Simulation summary

Zr4CO in Pnc2, no. 30 by r2SCAN → ρλ product along the least favorable axis 29.5 ×10⁻¹⁶ Ω m²